Computed values

When the reaction Rh(EtCp)* → Rh(cyclo[C(CHCH3)CHCHCHCH])* + H* on Rh(100) is calculated with harmonic transition-state theory on rev-vdW-DF2 (remark: this method missed its lab check on barriers; an adsorbate's ring lies on the surface, and has nearly left its metal), the log10 of the reverse rate constant in s⁻¹ at 300 °C, per site at unit coverages is 0.8.

When the reaction Ni(PF3)* → Ni* + PF3* on Ni-terminated δ-Ni2Si(100) (axes b < a < c) precovered with 8.6 SiCl per nm² (1.05 nm² cell) is calculated with harmonic transition-state theory on r²SCAN+rVV10//rev-vdW-DF2 (remark: the same calculation in rev-vdW-DF2 missed its lab check on clean surfaces' barriers; the layer rearranges into a lower form than its reference; the layer has a lower arrangement that the search missed; the layer rearranges into a higher form than its reference, and a lower one may exist), the log10 of the reverse rate constant in s⁻¹ at 300 °C, per site at unit coverages is 4.2.

When *Al(C₂H₅)₃ + *NiCl₂ → *Al(C₂H₅)₃Cl + *NiCl on Al-terminated Ni₂Al₃(101̄1) is calculated with harmonic transition-state theory on RPBE//rev-vdW-DF2 (remark: a reactant or product has no intact minimum; further bonds break past the saddle), the log10 of the reverse rate constant in s⁻¹ at 300 °C, per site at unit coverages is 2.8.

We ran harmonic transition-state theory on RPBE//rev-vdW-DF2 on SiH₃CH₃* → CH₃* + SiH₃* on tetragonal WSi₂(112) (Si-terminated) with 4.0 N(CH₃)₂/nm² preadsorbed (1.24 nm² cell) (remark: the barrier may be too low, as DFT didn't follow the whole path) and found that its log10 of the reverse rate constant in s⁻¹ at 300 °C, per site at unit coverages is -1.1 and its log10 γ (reaction probability per gas-phase collision with the surface, no blocking by the layer, 300 °C) is -22.7.

We ran harmonic transition-state theory on rev-vdW-DF2 on the step in which adsorbed Al(CH₃)₂Cl and adsorbed RuF₅ react to give adsorbed Al(CH₃)₂ClF and adsorbed RuF₄ on Al/Ru-terminated RuAl(110) (remark: this method missed its lab check on barriers; an adsorbate has partly split; the path may rise further; only an estimate, as no saddle converged; further bonds break past the saddle) and found that its log10 of the reverse rate constant in s⁻¹ at 300 °C, per site at unit coverages is -0.7.

We ran harmonic transition-state theory on r²SCAN+rVV10//rev-vdW-DF2 on SiH₂I₂(ads) → SiHI₂(ads) + H(ads) on CoSi₂(111) (Si termination, I precoverage 6.3 nm⁻²) (1.12 nm² cell) (remark: the same calculation in rev-vdW-DF2 missed its lab check on clean surfaces' barriers; the layer rearranges into a lower form than its reference; the layer has a lower arrangement that the search missed) and found that its log10 of the reverse rate constant in s⁻¹ at 300 °C, per site at unit coverages is 4.5.

We ran harmonic transition-state theory on r²SCAN+rVV10//rev-vdW-DF2 on SiH₂I₂* dissociation into SiH₂I* and I* on the Si-terminated (112) surface of tetragonal MoSi₂ with 14.5 preadsorbed F atoms per nm² (1.24 nm² cell) (remark: the same calculation in rev-vdW-DF2 missed its lab check on clean surfaces' barriers; the surface itself rearranges; the layer rearranges into a higher form than its reference, and a lower one may exist; the layer has a lower arrangement that the search missed; may include a further rebuilding of the surface; only an estimate, as no saddle converged) and found that its log10 of the reverse rate constant in s⁻¹ at 300 °C, per site at unit coverages is -35.0.

When the surface reaction HCOOH_ads → COOH_ads + H_ads on Ir(211) with 9.1 × 10¹⁴ cm⁻² of preadsorbed CO (1.09 nm² cell) is calculated with harmonic transition-state theory on RPBE//rev-vdW-DF2, the log10 of the reverse rate constant in s⁻¹ at 300 °C, per site at unit coverages is 3.4.

When SiH₂I₂(ads) → SiHI₂(ads) + H(ads) on TaSi₂(101̄2) (Si termination, Br precoverage 7.9 nm⁻²) (1.53 nm² cell) is calculated with harmonic transition-state theory on optB88-vdW//rev-vdW-DF2 (remark: the same calculation in rev-vdW-DF2 missed its lab check on clean surfaces' barriers; the surface itself rearranges; the layer has a lower arrangement that the search missed; the layer rearranges into a higher form than its reference, and a lower one may exist; may include a further rebuilding of the surface; the barrier may be far too high, as the top wasn't joined to the reactant; no saddle, as the path falls straight to the products), the log10 of the reverse rate constant in s⁻¹ at 300 °C, per site at unit coverages is -1.6.

We ran harmonic transition-state theory on rev-vdW-DF2 on the reaction N2O* → NO* + N* on Mo(110) precovered with 1.7 C6H6 per nm² (1.75 nm² cell) (remark: this method missed its lab check on clean surfaces' barriers; the barrier may be too high, as the path starts above the reactants' lowest state; the layer rearranges into a higher form than its reference, and a lower one may exist; a lower path, on which other bonds change too, may exist) and found that its log10 of the reverse rate constant in s⁻¹ at 300 °C, per site at unit coverages is -12.8 and its log10 γ (reaction probability per gas-phase collision with the surface, no blocking by the layer, 300 °C) is 0.0.

When the elementary step SiH₄* → SiH₃* + H* on F-covered Ru(0001) with 11.8 preadsorbed F atoms per nm² (1.02 nm² cell) is calculated with harmonic transition-state theory on rev-vdW-DF2 (remark: this method missed its lab check on clean surfaces' barriers; an adsorbed state may be short-lived; the barrier may be too high, as the path starts above the reactants' lowest state; the layer rearranges into a higher form than its reference, and a lower one may exist; a lower path, on which other bonds change too, may exist; the barrier may be too low, as DFT didn't follow the whole path), the log10 of the reverse rate constant in s⁻¹ at 300 °C, per site at unit coverages is 4.7.

We ran harmonic transition-state theory on RPBE//rev-vdW-DF2 on the reaction SiH2Cl2* → SiH2Cl* + Cl* on Si-terminated MnP-type RhSi(011) (axes b < a < c) precovered with 4.4 PF3 per nm² (1.58 nm² cell) and found that its log10 of the reverse rate constant in s⁻¹ at 300 °C, per site at unit coverages is -1.3 and its log10 γ (reaction probability per gas-phase collision with the surface, no blocking by the layer, 300 °C) is -28.7.

When the reaction H2* → 2 H* on Ru/Si-terminated CsCl-type RuSi(110) precovered with 8.2 Cl per nm² (0.97 nm² cell) is calculated with harmonic transition-state theory on rev-vdW-DF2 (remark: this method missed its lab check on clean surfaces' barriers; the surface itself rearranges; the layer rearranges into a lower form than its reference; the layer has a lower arrangement that the search missed; the search may have missed a lower arrangement of the layer), the log10 of the reverse rate constant in s⁻¹ at 300 °C, per site at unit coverages is 9.9.

We ran harmonic transition-state theory on r²SCAN+rVV10//rev-vdW-DF2 on the reaction SiI2N(CH3)2* → SiIN(CH3)2* + I* on Si-terminated ZrSi2(021) (axes c < a < b) (remark: the same calculation in rev-vdW-DF2 missed its lab check on barriers; no saddle was found on the path) and found that its log10 of the reverse rate constant in s⁻¹ at 300 °C, per site at unit coverages is 2.3.

We ran harmonic transition-state theory on RPBE//rev-vdW-DF2 on CH₂N* → CH₂* + N*, Al/Cu-terminated η2-CuAl(001), axes b < c < a (remark: a structure isn't fully relaxed; a lower minimum than the products' lies just after the saddle) and found that its log10 of the reverse rate constant in s⁻¹ at 300 °C, per site at unit coverages is -1.8.

When hydrogen transfer to the surface (CH₃CH(CH₂)CH₃* → CH₃C(CH₂)CH₃* + H*) on θ-CuAl₂(001) with Al termination and an initial N adatom density of 8.2 nm⁻² (1.46 nm² cell) is calculated with harmonic transition-state theory on optB88-vdW//rev-vdW-DF2 (remark: the same calculation in rev-vdW-DF2 missed its lab check on clean surfaces' barriers; the surface itself rearranges; the layer rearranges into a higher form than its reference, and a lower one may exist; the layer rearranges into a lower form than its reference; the layer has a lower arrangement that the search missed; the search may have missed a lower arrangement of the layer; may include a further rebuilding of the surface), the log10 of the reverse rate constant in s⁻¹ at 300 °C, per site at unit coverages is 3.4.

We ran harmonic transition-state theory on optB88-vdW//rev-vdW-DF2 on the reaction Al(CH3)* → Al* + CH3* on Al/Rh-terminated RhAl(110) precovered with 4.0 Cl per nm² (1.01 nm² cell) (remark: the same calculation in rev-vdW-DF2 missed its lab check on clean surfaces' barriers; the layer rearranges into a higher form than its reference, and a lower one may exist; an adsorbed state may be short-lived; the barrier may be too high, as the path starts above the reactants' lowest state) and found that its log10 of the reverse rate constant in s⁻¹ at 300 °C, per site at unit coverages is 10.1.

We ran harmonic transition-state theory on RPBE//rev-vdW-DF2 on the reaction SiHCl₃* → SiHCl₂* + Cl* on Si-terminated NiSi₂(111) precovered with 5.2 CH₂CHCH₂ per nm² (1.15 nm² cell) (remark: the surface itself rearranges; the layer has a lower arrangement that the search missed; the search may have missed a lower arrangement of the layer; the barrier may be too low, as DFT didn't follow the whole path) and found that its log10 of the reverse rate constant in s⁻¹ at 300 °C, per site at unit coverages is 1.3.

When on Cu(111), the step Cu(cyclo-CCHCHCHCH)(a) → Cu(a) + cyclo-CCHCHCHCH(a) is calculated with harmonic transition-state theory on rev-vdW-DF2 (remark: this method missed its lab check on barriers), the log10 of the reverse rate constant in s⁻¹ at 300 °C, per site at unit coverages is 12.0.

We ran harmonic transition-state theory on RPBE//rev-vdW-DF2 on the reaction Si₃H₈* → SiH₃SiHSiH₃* + H* on Si-terminated Mo₃Si(110) precovered with 3.7 PF₃ per nm² (1.35 nm² cell) (remark: the layer rearranges into a higher form than its reference, and a lower one may exist; the barrier may be too high, as the path starts above the reactants' lowest state) and found that its log10 of the reverse rate constant in s⁻¹ at 300 °C, per site at unit coverages is 1.9.

When CoCl₂(ads) → CoCl(ads) + Cl(ads) over Cl-precovered (8.5 per nm²) Co/Si-terminated CoSi(100) (1.17 nm² cell) is calculated with harmonic transition-state theory on optB88-vdW//rev-vdW-DF2 (remark: the same calculation in rev-vdW-DF2 missed its lab check on clean surfaces' barriers; the surface itself rearranges; the layer rearranges into a higher form than its reference, and a lower one may exist; an adsorbed state may be short-lived; the barrier may be too high, as the path starts above the reactants' lowest state; the products may have a lower form, or attract; only an estimate, as no saddle converged), the log10 of the reverse rate constant in s⁻¹ at 300 °C, per site at unit coverages is 6.9.

We ran harmonic transition-state theory on optB88-vdW//rev-vdW-DF2 on the reaction Co(tmeda)(C2H4)Cl* → Co(tmeda)Cl* + C2H4* on Co(0001) (tmeda: tetramethylethylenediamine) (remark: the same calculation in rev-vdW-DF2 missed its lab check on barriers; a pose with a barely broken bond is lower; only an estimate, as no saddle converged) and found that its log10 of the reverse rate constant in s⁻¹ at 300 °C, per site at unit coverages is 6.2.

We ran harmonic transition-state theory on r²SCAN+rVV10//rev-vdW-DF2 on the reaction Pt(CH3)2(CO)2* → Pt(CH3)(CO)2* + CH3* on Pt(111) (remark: the same calculation in rev-vdW-DF2 missed its lab check on barriers; a ligand is bound by another atom than usual) and found that its log10 of the reverse rate constant in s⁻¹ at 300 °C, per site at unit coverages is 3.2.

When the reaction ZrBr* + H* → Zr* + HBr* on Al-terminated D023-ZrAl3(110) is calculated with harmonic transition-state theory on optB88-vdW//rev-vdW-DF2 (remark: the same calculation in rev-vdW-DF2 missed its lab check on barriers), the log10 of the reverse rate constant in s⁻¹ at 300 °C, per site at unit coverages is 12.7.

When SiH₄* → SiH₃* + H* on Ni/Si-terminated NiSi(111) with 1.7 preadsorbed CH₂CHCH₂ per nm² (1.16 nm² cell) is calculated with harmonic transition-state theory on RPBE//rev-vdW-DF2, the log10 of the reverse rate constant in s⁻¹ at 300 °C, per site at unit coverages is 0.3 and the log10 γ (reaction probability per gas-phase collision with the surface, no blocking by the layer, 300 °C) is -6.2.

We ran harmonic transition-state theory on optB88-vdW//rev-vdW-DF2 on the dissociation of adsorbed Si₂H₆ into adsorbed SiH₃SiH₂ and adsorbed H on the Si-terminated (011) surface of IrSi (b < a < c setting) precovered with 5.1 F per nm² (1.57 nm² cell) (remark: the same calculation in rev-vdW-DF2 missed its lab check on clean surfaces' barriers; a bond is so stretched that an adsorbate may be little more than its pieces) and found that its log10 of the reverse rate constant in s⁻¹ at 300 °C, per site at unit coverages is -0.2.

We ran harmonic transition-state theory on rev-vdW-DF2 on the reaction Sc(Me-amd)Cp2* → ScCp2* + Me-amd* on Sc/Si-terminated ScSi(010) (axes c < a < b) (Me-amd: N,N'-dimethylacetamidinate) (remark: this method missed its lab check on barriers) and found that its log10 of the reverse rate constant in s⁻¹ at 300 °C, per site at unit coverages is 2.6 and its log10 of the probability of reaction per surface impingement from the gas at 300 °C is 0.0.

We ran harmonic transition-state theory on optB88-vdW//rev-vdW-DF2 on the bimolecular surface reaction of Zn(C₂H₅)₂ and WCl₆ adsorbates to Zn(C₂H₅)₂Cl and WCl₅ adsorbates on the (110) face of tungsten (remark: the same calculation in rev-vdW-DF2 missed its lab check on barriers; a bond is so stretched that an adsorbate may be little more than its pieces; only an estimate, as no saddle converged) and found that its log10 of the reverse rate constant in s⁻¹ at 300 °C, per site at unit coverages is -11.4.

When the reaction Hf(cyclo[CCHCHCHCH])(Cp)* → Hf(cyclo[CCHCHCHCH])* + (Cp)* on Hf/N-terminated HfN(100) is calculated with harmonic transition-state theory on rev-vdW-DF2 (remark: this method missed its lab check on barriers; a lower minimum than the products' lies just after the saddle; DFT didn't follow the whole path), the log10 of the reverse rate constant in s⁻¹ at 300 °C, per site at unit coverages is 7.9.

When *AlH(CH₃)₂ + *NiCl₂ → *AlH(CH₃)₂Cl + *NiCl on Al-terminated NiAl(100) is calculated with harmonic transition-state theory on optB88-vdW//rev-vdW-DF2 (remark: the same calculation in rev-vdW-DF2 missed its lab check on barriers; a bond is so stretched that an adsorbate may be little more than its pieces), the log10 of the reverse rate constant in s⁻¹ at 300 °C, per site at unit coverages is 9.6.

When the reaction Ti(NH2)CpCl3* → Ti(HCl)Cp(NH)Cl2* on N/Ti-terminated TiN(100) is calculated with harmonic transition-state theory on r²SCAN+rVV10//rev-vdW-DF2 (remark: the same calculation in rev-vdW-DF2 missed its lab check on barriers; a bond is so stretched that an adsorbate may be little more than its pieces; no saddle, and the path may rise further), the log10 k_b(300 °C) in s⁻¹, backward reaction is 6.4.